According to r2SCAN+rVV10, the (10-10) surface of CsRb2TlAt4 (R-3m) has a γ$_{surf}$ of 0.22 J m-2. At the r2SCAN+rVV10 level, the (211) surface of chalcopyrite CdGeAs2 (I-42d) shows a γ$_{surf}$ of 0.78 J m-2. At the r2SCAN+rVV10 level, a (11$\bar{2}$6) slab of rhombohedral NO$_{2}$ (nitrogen dioxide) (R$\bar{3}$) (remark: perhaps lowered by a distortion) shows a γ$_{surf}$ of 0.04 J m-2. At the DFT-r2SCAN level, the (110) surface of antiperovskite Rb3AuO (Pm-3m) shows a γ$_{surf}$ of 0.23 J m-2. At the DFT-r2SCAN level, a monoclinic TiTa$_{2}$O$_{7}$(0 0 1) slab (C2/m) shows a γ$_{surf}$ of 0.59 J m-2. According to DFT-r2SCAN, a (1 1 1) slab of orthorhombic KFeO$_{2}$ (potassium ferrite) (Fdd2) (remark: may be polar) has a γ$_{surf}$ of 0.64 J m-2. At the DFT-r2SCAN level, a Cu3Au-type CrPt$_{3}$(1 1 0) slab shows a γ$_{surf}$ of 2.19 J m-2. According to DFT-r2SCAN, a rhombohedral Ta$_{2}$Mn$_{3}$Co(01$\bar{1}$2) slab (R$\bar{3}$m) has a γ$_{surf}$ of 2.85 J m-2.